DFT results

Compound & System & Method & Remark & Result \\
\hline
amorphous indium gallium oxide with an atomic In:Ga ratio of 1:5 & O atom (neighbours Ga at 1.84 Å (which has 4 O), Ga at 1.87 Å (5 O), In at 2.39 Å (6 O)), defect-free quenched configuration #2, spectral broadening 1 eV, measured ZnO peak used as the energy calibration standard & LAK with a full core hole on r2SCAN geometries & such values missed their lab check; a learned potential made the glass & O K-edge XANES onset energy at σ = 0.25 Mb 532.16 eV; absorption-weighted mean photon energy ⟨E⟩ at the O K edge from 528 to 548 eV 538.36 eV; X-ray absorption peak energy E_p (O K edge, 1st of 2 peaks) 534.1 eV; photon energy of O K-edge absorption peak 2 of 2 537.6 eV \\
a-In–Ga–Zn–O with cation ratio In:Ga:Zn = 2:3:1 & O atom (neighbours Zn at 1.96 Å (which has 4 O), In at 2.11 Å (5 O), In at 2.23 Å (6 O), In at 2.46 Å (5 O); 2.14 Å from the defect) at an O vacancy (charge +2; the missing O was bonded to 2 In and 1 Ga; nearest metals In at 1.7 Å, Ga at 2.1 Å, In at 2.5 Å, Ga at 2.8 Å and Zn at 3.0 Å), 1 eV smearing, energy calibration from the experimental ZnO peak position & r2SCAN with a full core hole & such values missed their lab check; a learned potential made the glass; includes a lasting rearrangement of the glass & O K-edge XANES onset energy at σ = 0.25 Mb 531.48 eV; absorption-weighted mean photon energy ⟨E⟩ at the O K edge from 528 to 548 eV 538.13 eV; X-ray absorption peak energy E_p (O K edge, 1st of 2 peaks) 532.6 eV; photon energy of O K-edge absorption peak 2 of 2 538.4 eV \\
a-In–Ga–Zn–O with cation ratio In:Ga:Zn = 3:2:1 & O atom (neighbours Zn at 2.05 Å (which has 5 O), Ga at 2.09 Å (5 O), In at 2.23 Å (6 O), In at 2.26 Å (6 O)), defect-free quenched configuration #1, spectral broadening 1 eV, measured ZnO peak used as the energy calibration standard & r2SCAN with a full core hole & such values missed their lab check; a learned potential made the glass & O K-edge XANES onset energy at σ = 0.25 Mb 531.62 eV; absorption-weighted mean photon energy ⟨E⟩ at the O K edge from 528 to 548 eV 538.38 eV; X-ray absorption peak energy E_p (O K edge, 1st of 3 peaks) 534.0 eV; photon energy of O K-edge absorption peak 2 of 3 538.0 eV; energy of the 3rd of 3 absorption maxima at the oxygen K edge 545.2 eV \\
amorphous gallium zinc oxide with an atomic Ga:Zn ratio of 1:1 & O atom (neighbours Ga at 1.78 Å (which has 4 O), Ga at 1.78 Å (4 O)), defect-free quenched configuration #1, spectral broadening 1 eV, measured ZnO peak used as the energy calibration standard & r2SCAN with a full core hole & such values missed their lab check; a learned potential made the glass & O K-edge XANES onset energy at σ = 0.25 Mb 531.68 eV; absorption-weighted mean photon energy ⟨E⟩ at the O K edge from 528 to 548 eV 538.32 eV; photon energy hν of the single maximum in the O K-edge photoabsorption cross-section 533.7 eV \\
amorphous indium gallium oxide with an atomic In:Ga ratio of 1:2 & O atom (of a hydroxyl; neighbours Ga at 1.87 Å (which has 4 O), Ga at 2.20 Å (5 O), Ga at 2.31 Å (5 O); H at 1.008 Å; 1.01 Å from the defect) at interstitial H (charge +1; as a hydroxyl; nearest metals Ga at 2.2 Å, Ga at 2.4 Å, Ga at 2.7 Å, Ga at 2.7 Å and Ga at 2.8 Å), 1 eV smearing, energy calibration from the experimental ZnO peak position & r2SCAN with half a core hole & such values missed their lab check; a learned potential made the glass; includes a lasting rearrangement of the glass & O K-edge XANES onset energy at σ = 0.25 Mb 534.36 eV; absorption-weighted mean photon energy ⟨E⟩ at the O K edge from 528 to 548 eV 540.42 eV; X-ray absorption peak energy E_p (O K edge, 1st of 3 peaks) 536.1 eV; photon energy of O K-edge absorption peak 2 of 3 539.4 eV; energy of the 3rd of 3 absorption maxima at the oxygen K edge 547.2 eV \\
amorphous In-Ga-Zn oxide (In:Ga:Zn = 1:3:2) & O atom (neighbours Zn at 1.98 Å (which has 5 O), In at 2.05 Å (5 O), In at 2.14 Å (6 O), In at 2.21 Å (6 O)), defect-free, quenched sample 6, 1 eV broadening, energy scale calibrated to ZnO's measured peak & r2SCAN with a full core hole & such values missed their lab check; a learned potential made the glass & O K-edge XANES onset energy at σ = 0.25 Mb 532.11 eV; absorption-weighted mean photon energy ⟨E⟩ at the O K edge from 528 to 548 eV 538.63 eV; X-ray absorption peak energy E_p (O K edge, 1st of 3 peaks) 534.0 eV; photon energy of O K-edge absorption peak 2 of 3 537.9 eV; energy of the 3rd of 3 absorption maxima at the oxygen K edge 539.8 eV \\
amorphous In₂O₃ & O atom (neighbours In at 2.16 Å (which has 5 O), In at 2.17 Å (5 O), In at 2.21 Å (5 O), In at 2.22 Å (6 O)), defect-free quenched configuration #6, spectral broadening 1 eV, measured ZnO peak used as the energy calibration standard & LAK with a full core hole on r2SCAN geometries & such values missed their lab check; a learned potential made the glass & O K-edge XANES onset energy at σ = 0.25 Mb 531.79 eV; absorption-weighted mean photon energy ⟨E⟩ at the O K edge from 528 to 548 eV 538.01 eV; X-ray absorption peak energy E_p (O K edge, 1st of 4 peaks) 533.5 eV; photon energy of O K-edge absorption peak 2 of 4 536.5 eV; energy of the 3rd of 4 absorption maxima at the oxygen K edge 538.9 eV; O K-edge NEXAFS peak position (4th of 4) 543.9 eV \\
amorphous indium gallium oxide with an atomic In:Ga ratio of 2:1 & O atom (neighbours In at 2.10 Å (which has 6 O), In at 2.12 Å (5 O), In at 2.21 Å (6 O), Ga at 2.29 Å (5 O)), defect-free quenched configuration #5, spectral broadening 1 eV, measured ZnO peak used as the energy calibration standard & LAK with a full core hole on r2SCAN geometries & such values missed their lab check; a learned potential made the glass & O K-edge XANES onset energy at σ = 0.25 Mb 531.50 eV; absorption-weighted mean photon energy ⟨E⟩ at the O K edge from 528 to 548 eV 538.73 eV; X-ray absorption peak energy E_p (O K edge, 1st of 4 peaks) 533.6 eV; photon energy of O K-edge absorption peak 2 of 4 536.6 eV; energy of the 3rd of 4 absorption maxima at the oxygen K edge 539.7 eV; O K-edge NEXAFS peak position (4th of 4) 547.4 eV \\
amorphous indium zinc oxide with an atomic In:Zn ratio of 1:1 & O atom (neighbours Zn at 1.98 Å (which has 4 O), Zn at 1.99 Å (4 O), Zn at 2.04 Å (4 O), In at 2.24 Å (5 O)), defect-free quenched configuration #7, spectral broadening 1 eV, measured ZnO peak used as the energy calibration standard & r2SCAN with a full core hole & such values missed their lab check; a learned potential made the glass & O K-edge XANES onset energy at σ = 0.25 Mb 531.93 eV; absorption-weighted mean photon energy ⟨E⟩ at the O K edge from 528 to 548 eV 538.45 eV; X-ray absorption peak energy E_p (O K edge, 1st of 3 peaks) 533.7 eV; photon energy of O K-edge absorption peak 2 of 3 536.9 eV; energy of the 3rd of 3 absorption maxima at the oxygen K edge 544.9 eV \\
a-In–Ga–Zn–O with cation ratio In:Ga:Zn = 2:1:2 & O atom (neighbours Ga at 1.81 Å (which has 4 O), Zn at 2.00 Å (4 O), In at 2.11 Å (5 O)), defect-free quenched configuration #6, spectral broadening 1 eV, measured ZnO peak used as the energy calibration standard & r2SCAN with a full core hole & such values missed their lab check; a learned potential made the glass & O K-edge XANES onset energy at σ = 0.25 Mb 532.20 eV; absorption-weighted mean photon energy ⟨E⟩ at the O K edge from 528 to 548 eV 538.32 eV; X-ray absorption peak energy E_p (O K edge, 1st of 3 peaks) 534.7 eV; photon energy of O K-edge absorption peak 2 of 3 536.4 eV; energy of the 3rd of 3 absorption maxima at the oxygen K edge 544.9 eV \\
amorphous gallium zinc oxide with an atomic Ga:Zn ratio of 1:5 & O atom (neighbours Zn at 1.88 Å (which has 4 O), Zn at 1.90 Å (4 O), Zn at 1.90 Å (4 O)), defect-free quenched configuration #5, spectral broadening 1 eV, measured ZnO peak used as the energy calibration standard & r2SCAN with a full core hole & such values missed their lab check; a learned potential made the glass & O K-edge XANES onset energy at σ = 0.25 Mb 531.51 eV; absorption-weighted mean photon energy ⟨E⟩ at the O K edge from 528 to 548 eV 538.80 eV; X-ray absorption peak energy E_p (O K edge, 1st of 3 peaks) 534.6 eV; photon energy of O K-edge absorption peak 2 of 3 538.5 eV; energy of the 3rd of 3 absorption maxima at the oxygen K edge 546.8 eV \\
amorphous gallium zinc oxide with an atomic Ga:Zn ratio of 2:1 & O atom (neighbours Ga at 1.85 Å (which has 4 O), Ga at 1.87 Å (4 O), Ga at 1.97 Å (5 O)) (the higher in binding energy of 2 such), defect-free quenched configuration #3, spectral broadening 1 eV, measured ZnO peak used as the energy calibration standard & LAK with a full core hole on r2SCAN geometries & such values missed their lab check; a learned potential made the glass & O K-edge XANES onset energy at σ = 0.25 Mb 533.13 eV; absorption-weighted mean photon energy ⟨E⟩ at the O K edge from 528 to 548 eV 538.58 eV; X-ray absorption peak energy E_p (O K edge, 1st of 2 peaks) 535.3 eV; photon energy of O K-edge absorption peak 2 of 2 538.3 eV \\
a-In–Ga–Zn–O with cation ratio In:Ga:Zn = 4:2:3 & O atom (neighbours Zn at 1.93 Å (which has 5 O), In at 2.06 Å (6 O), In at 2.07 Å (5 O)), defect-free quenched configuration #5, spectral broadening 1 eV, measured ZnO peak used as the energy calibration standard & r2SCAN with half a core hole & such values missed their lab check; a learned potential made the glass & O K-edge XANES onset energy at σ = 0.25 Mb 531.48 eV; absorption-weighted mean photon energy ⟨E⟩ at the O K edge from 528 to 548 eV 538.66 eV; X-ray absorption peak energy E_p (O K edge, 1st of 3 peaks) 533.0 eV; photon energy of O K-edge absorption peak 2 of 3 535.9 eV; energy of the 3rd of 3 absorption maxima at the oxygen K edge 538.1 eV \\
a-In–Ga–Zn–O with cation ratio In:Ga:Zn = 1:3:6 & O atom (neighbours Ga at 1.86 Å (which has 4 O), Zn at 2.02 Å (4 O), Zn at 2.03 Å (4 O), Zn at 2.11 Å (4 O)), defect-free quenched configuration #8, spectral broadening 1 eV, measured ZnO peak used as the energy calibration standard & r2SCAN with a full core hole & such values missed their lab check; a learned potential made the glass & O K-edge XANES onset energy at σ = 0.25 Mb 532.73 eV; absorption-weighted mean photon energy ⟨E⟩ at the O K edge from 528 to 548 eV 538.59 eV; X-ray absorption peak energy E_p (O K edge, 1st of 4 peaks) 534.8 eV; photon energy of O K-edge absorption peak 2 of 4 536.8 eV; energy of the 3rd of 4 absorption maxima at the oxygen K edge 542.4 eV; O K-edge NEXAFS peak position (4th of 4) 545.4 eV \\
amorphous indium zinc oxide with an atomic In:Zn ratio of 5:1 & O atom (neighbours In at 2.10 Å (which has 6 O), In at 2.15 Å (5 O), In at 2.15 Å (6 O), In at 2.34 Å (6 O)), defect-free quenched configuration #4, spectral broadening 1 eV, measured ZnO peak used as the energy calibration standard & r2SCAN with half a core hole & such values missed their lab check; a learned potential made the glass & O K-edge XANES onset energy at σ = 0.25 Mb 531.74 eV; absorption-weighted mean photon energy ⟨E⟩ at the O K edge from 528 to 548 eV 538.34 eV; X-ray absorption peak energy E_p (O K edge, 1st of 2 peaks) 534.2 eV; photon energy of O K-edge absorption peak 2 of 2 540.1 eV \\
a-In–Ga–Zn–O with cation ratio In:Ga:Zn = 5:1:3 & O atom (neighbours In at 2.05 Å (which has 5 O), Zn at 2.05 Å (4 O), Zn at 2.06 Å (4 O), In at 2.16 Å (5 O); 2.5 Å from the defect) at an O vacancy (charge +2; the missing O was bonded to 2 In and 2 Zn; nearest metals In at 2.3 Å, In at 2.5 Å, Zn at 2.5 Å, Zn at 2.7 Å and Zn at 2.8 Å), 1 eV smearing, energy calibration from the experimental ZnO peak position & r2SCAN with a full core hole & such values missed their lab check; a learned potential made the glass; includes a lasting rearrangement of the glass & O K-edge XANES onset energy at σ = 0.25 Mb 531.81 eV; absorption-weighted mean photon energy ⟨E⟩ at the O K edge from 528 to 548 eV 538.43 eV; X-ray absorption peak energy E_p (O K edge, 1st of 3 peaks) 533.1 eV; photon energy of O K-edge absorption peak 2 of 3 534.5 eV; energy of the 3rd of 3 absorption maxima at the oxygen K edge 539.8 eV \\
a-In–Ga–Zn–O with cation ratio In:Ga:Zn = 1:2:1 & O atom (neighbours Ga at 1.85 Å (which has 4 O), Ga at 1.87 Å (4 O), Zn at 1.94 Å (3 O); 2.62 Å from the defect) at an O vacancy (charge 0; the missing O was bonded to 2 In, 1 Ga and 1 Zn; nearest metals Zn at 1.7 Å, In at 2.1 Å, In at 2.1 Å, Ga at 2.5 Å and In at 3.3 Å), 1 eV smearing, energy calibration from the experimental ZnO peak position & r2SCAN with a full core hole & such values missed their lab check; a learned potential made the glass & O K-edge XANES onset energy at σ = 0.25 Mb 532.43 eV; absorption-weighted mean photon energy ⟨E⟩ at the O K edge from 528 to 548 eV 538.78 eV; X-ray absorption peak energy E_p (O K edge, 1st of 4 peaks) 534.7 eV; photon energy of O K-edge absorption peak 2 of 4 537.3 eV; energy of the 3rd of 4 absorption maxima at the oxygen K edge 543.6 eV; O K-edge NEXAFS peak position (4th of 4) 546.3 eV \\
amorphous Ga-Zn oxide (Ga:Zn = 5:1) & O atom (neighbours Ga at 1.79 Å (which has 4 O), Ga at 1.93 Å (5 O), Zn at 2.00 Å (4 O)), defect-free, quenched sample 8, 1 eV broadening, energy scale calibrated to ZnO's measured peak & r2SCAN with half a core hole & such values missed their lab check; a learned potential made the glass & O K-edge XANES onset energy at σ = 0.25 Mb 532.50 eV; absorption-weighted mean photon energy ⟨E⟩ at the O K edge from 528 to 548 eV 538.96 eV; X-ray absorption peak energy E_p (O K edge, 1st of 3 peaks) 534.8 eV; photon energy of O K-edge absorption peak 2 of 3 536.7 eV; energy of the 3rd of 3 absorption maxima at the oxygen K edge 540.9 eV \\
amorphous In-Ga-Zn oxide (In:Ga:Zn = 1:4:1) & O atom (neighbours Ga at 1.86 Å (which has 4 O), In at 2.06 Å (5 O), In at 2.15 Å (5 O)), defect-free, quenched sample 1, 1 eV broadening, energy scale calibrated to ZnO's measured peak & r2SCAN with a full core hole & such values missed their lab check; a learned potential made the glass & O K-edge XANES onset energy at σ = 0.25 Mb 532.00 eV; absorption-weighted mean photon energy ⟨E⟩ at the O K edge from 528 to 548 eV 538.62 eV; X-ray absorption peak energy E_p (O K edge, 1st of 2 peaks) 533.5 eV; photon energy of O K-edge absorption peak 2 of 2 536.5 eV \\
InGaZnO₄ quenched into the amorphous state at 3 K ps⁻¹ & O atom (of those within 4 Å) whose 1s level changes most at an O vacancy (charge 0) & r2SCAN with half a core hole & such values missed their lab check; a learned potential made the glass; some sites may ionize in a larger cell; some sites include a lasting rearrangement of the glass & arithmetic mean of the oxygen K-edge onsets of the 6 sites with bonds to 1 indium, 1 gallium and 1 zinc atoms (defined at 0.25 Mb, 1 eV spectral broadening, energy axis calibrated with the measured ZnO peak) 531.41 eV; O K-edge XAS centroid (528–548 eV, 1 eV broadening, calibrated to the measured ZnO peak, averaged over 31 sites) 538.76 eV; centre of gravity of the oxygen K-edge X-ray absorption from 528 to 548 eV, with 1 eV broadening and the energy scale set by the measured ZnO peak, smallest of 31 site values 537.94 eV; normalized first moment of the O K-edge XAS over 528–548 eV (1 eV broadening, energy axis aligned to the experimental ZnO peak, highest of 31 sites) 539.35 eV; 1σ spread of the O K-edge absorption centroid over 31 sites 0.33 eV \\
amorphous In-Zn oxide (In:Zn = 2:1) & O atom (neighbours In at 2.18 Å (which has 6 O), In at 2.18 Å (5 O), In at 2.19 Å (6 O), In at 2.30 Å (6 O)), defect-free, quenched sample 1, 1 eV broadening, energy scale calibrated to ZnO's measured peak & r2SCAN with a full core hole & such values missed their lab check; a learned potential made the glass & O K-edge XANES onset energy at σ = 0.25 Mb 531.85 eV; absorption-weighted mean photon energy ⟨E⟩ at the O K edge from 528 to 548 eV 537.99 eV; X-ray absorption peak energy E_p (O K edge, 1st of 2 peaks) 533.7 eV; photon energy of O K-edge absorption peak 2 of 2 538.1 eV \\
a-In–Ga–Zn–O with cation ratio In:Ga:Zn = 2:1:1 & O atom (of a hydroxyl; neighbours In at 2.10 Å (which has 5 O), In at 2.17 Å (5 O), In at 2.27 Å (6 O); H at 0.997 Å; 1.0 Å from the defect) at interstitial H (charge +1; as a hydroxyl; nearest metals In at 2.4 Å, In at 2.5 Å, Ga at 2.6 Å, In at 2.8 Å and In at 3.0 Å), 1 eV smearing, energy calibration from the experimental ZnO peak position & r2SCAN with a full core hole & such values missed their lab check; a learned potential made the glass & O K-edge XANES onset energy at σ = 0.25 Mb 533.71 eV; absorption-weighted mean photon energy ⟨E⟩ at the O K edge from 528 to 548 eV 539.45 eV; X-ray absorption peak energy E_p (O K edge, 1st of 2 peaks) 538.0 eV; photon energy of O K-edge absorption peak 2 of 2 539.5 eV \\
amorphous Ga₂O₃ & O atom (neighbours Ga at 1.81 Å (which has 4 O), Ga at 1.84 Å (4 O), Ga at 2.03 Å (5 O)), defect-free quenched configuration #7, spectral broadening 1 eV, measured ZnO peak used as the energy calibration standard & r2SCAN with a full core hole & such values missed their lab check; a learned potential made the glass & O K-edge XANES onset energy at σ = 0.25 Mb 532.13 eV; absorption-weighted mean photon energy ⟨E⟩ at the O K edge from 528 to 548 eV 539.11 eV; X-ray absorption peak energy E_p (O K edge, 1st of 3 peaks) 534.4 eV; photon energy of O K-edge absorption peak 2 of 3 539.1 eV; energy of the 3rd of 3 absorption maxima at the oxygen K edge 542.1 eV \\
a-In–Ga–Zn–O with cation ratio In:Ga:Zn = 2:1:3 & O atom (neighbours Ga at 1.88 Å (which has 4 O), Zn at 2.07 Å (4 O), Zn at 2.10 Å (4 O), In at 2.17 Å (6 O)), defect-free quenched configuration #2, spectral broadening 1 eV, measured ZnO peak used as the energy calibration standard & LAK with a full core hole on r2SCAN geometries & such values missed their lab check; a learned potential made the glass & O K-edge XANES onset energy at σ = 0.25 Mb 532.32 eV; absorption-weighted mean photon energy ⟨E⟩ at the O K edge from 528 to 548 eV 538.44 eV; X-ray absorption peak energy E_p (O K edge, 1st of 4 peaks) 534.2 eV; photon energy of O K-edge absorption peak 2 of 4 535.5 eV; energy of the 3rd of 4 absorption maxima at the oxygen K edge 537.7 eV; O K-edge NEXAFS peak position (4th of 4) 545.1 eV \\
amorphous In-Ga-Zn oxide (In:Ga:Zn = 3:1:1) & mean spectrum of 8 random O atoms, defect-free, quenched sample 6, 1 eV broadening, energy scale calibrated to ZnO's measured peak & LAK with a full core hole on r2SCAN geometries & such values missed their lab check; a learned potential made the glass & O K-edge XANES onset energy at σ = 0.25 Mb 531.80 eV; absorption-weighted mean photon energy ⟨E⟩ at the O K edge from 528 to 548 eV 538.39 eV; X-ray absorption peak energy E_p (O K edge, 1st of 2 peaks) 533.8 eV; photon energy of O K-edge absorption peak 2 of 2 538.2 eV \\
amorphous In-Ga oxide (In:Ga = 1:1) & O atom (neighbours Ga at 1.98 Å (which has 5 O), In at 2.03 Å (4 O), In at 2.16 Å (5 O); 2.78 Å from the defect) at an O vacancy (charge +2; the missing O was bonded to 1 In and 2 Ga; nearest metals In at 2.4 Å, Ga at 2.9 Å, In at 3.3 Å, Ga at 3.4 Å and Ga at 3.5 Å), 1 eV broadening, energy scale calibrated to ZnO's measured peak & r2SCAN with half a core hole & such values missed their lab check; a learned potential made the glass; includes a lasting rearrangement of the glass & O K-edge XANES onset energy at σ = 0.25 Mb 530.61 eV; absorption-weighted mean photon energy ⟨E⟩ at the O K edge from 528 to 548 eV 538.55 eV; X-ray absorption peak energy E_p (O K edge, 1st of 3 peaks) 532.1 eV; photon energy of O K-edge absorption peak 2 of 3 535.4 eV; energy of the 3rd of 3 absorption maxima at the oxygen K edge 541.4 eV \\
a-In–Ga–Zn–O with cation ratio In:Ga:Zn = 3:1:2 & random O atom, non-defective & r2SCAN with a full core hole & such values missed their lab check; a learned potential made the glass & mean E_onset at the O K edge (5 sites bonded to 2 In + 1 Zn, threshold 0.25 Mb, broadening 1 eV, calibrated to expt. ZnO peak) 531.27 eV; mean E_onset at the O K edge (4 sites bonded to 2 In + 2 Zn, threshold 0.25 Mb, broadening 1 eV, calibrated to expt. ZnO peak) 531.60 eV; O K-edge onset for O bonded to 3 In (σ = 0.25 Mb, 1 eV broadening, calibrated to expt. ZnO peak, avg. of 5 sites) 531.33 eV; mean E_onset at the O K edge (3 sites bonded to 3 In + 1 Ga, threshold 0.25 Mb, broadening 1 eV, calibrated to expt. ZnO peak) 531.60 eV; mean E_onset at the O K edge (11 sites bonded to 3 In + 1 Zn, threshold 0.25 Mb, broadening 1 eV, calibrated to expt. ZnO peak) 531.74 eV; arithmetic mean of the oxygen K-edge onsets of the 7 sites with bonds to 1 indium, 1 gallium and 1 zinc atoms (defined at 0.25 Mb, 1 eV spectral broadening, energy axis calibrated with the measured ZnO peak) 531.97 eV \\